First-principles data

## RbPd2F5 (Imma, #74)
r2SCAN shifted to the HSE06 gap results
calculated absorption onset relative to the band gap: 0.17 eV
direct absorption edge (α = 10 μm⁻¹): 3.89 eV
linear absorption coefficient (direct transitions, 589 nm): 0.00 per μm
ideal solar cell efficiency for a 0.5 μm thick absorber with direct absorption only: 7.0 %

## MgIrAs (Pnma, #62)
r2SCAN results
unscreened Drude plasma energy: 3.07 eV
lowest principal unscreened plasma frequency: 2.51 eV
lowest plasmon energy: 19.70 eV
solar absorptance of an opaque sample: 52 %
T_vis of a 10 nm film: 34 %
bandwidth of hyperbolic dispersion: 0.00 eV

## CsK2InCl4 (P2/m)
r2SCAN+rVV10 results
me* along b: 0.62 mₑ
electron mass 12° off the [10−1] direction: 0.82 mₑ
electron mass 13° off the [101] direction: 1.0 mₑ

## Ba4B2ON4 (Cmce, #64)
r2SCAN results
bulk modulus B0: 59 GPa

## C7H5O2I (P2_1, #4)
r2SCAN+rVV10 results
B/G: 2.70
P-wave velocity VP: 2.98 km s⁻¹
shear wave velocity: 1.48 km s⁻¹
mean sound speed: 1.67 km s⁻¹
characteristic Debye temperature Θ: 220 K
κ_min: 0.65 W/(m K)

## Ca6MnN5 (P6_3/mcm, #193)
r2SCAN results
mean Ca Bader volume: 13.7 Å^3
mean Mn Bader volume: 19.1 Å^3
mean N Bader volume: 20.5 Å^3

## Y2Ir3PtAl4 (P-4m2)
r2SCAN results
principal component of the electric field gradient at the yttrium site: 3.52 ×10²¹ V/m²
Y-site field-gradient asymmetry parameter: 0.27

## In3Zr3TiS8 (R-3m, #166)
r2SCAN results
In 5s partial density of states at the Fermi level per eV per In atom: 0.047
In 5p partial density of states at the Fermi level per eV per In atom: 0.30
Zr 4d partial density of states at the Fermi level per eV per Zr atom: 0.95
Ti 3d partial density of states at the Fermi level per eV per Ti atom: 1.77
S 3p partial density of states at the Fermi level per eV per S atom: 0.12